DFT results

formula  space group  system  theory  remark  result
Nb2Mo3  R-3m  -  HSE06  -  density of states within about 0.2 eV of the Fermi level 0.421 states/eV per atom
InAl3As2P2  Pm  -  HSE06@PBE  -  calculated band gap 2.15 eV
BaGa4O7  Pmn2_1  +0.5% biaxial strain in the (001) plane  r2SCAN  -  mean electron effective mass 0.35 electron masses
NiAuPd3In  P-6m2  -  r2SCAN  doubtful: the average over energy may be far from the value at the Fermi level itself, and can even change the other way  density of states within about 0.2 eV of the Fermi level 0.415 states/eV per atom
CCrMo  P3m1  -  r2SCAN  -  density 7.920 g/cm³; mean distance to the nearest neighbour 2.030 Å; lattice constant a 2.948 Å; lattice constant c 13.37 Å; mean distance from the Cr site to its 3 nearest neighbours 1.976 Å
Rb2TeCl4I2  I4/m  -  PBEsol  -  volume 35.0 Å³ per atom
Rh3Ir5  I-4m2  on the lattice of Rh3Pt5  r2SCAN  -  density of states within about 0.2 eV of the Fermi level 1.106 states/eV per atom
Ca2Ir3As4  P4mm  -  PBEsol  -  formation energy -0.60 eV per atom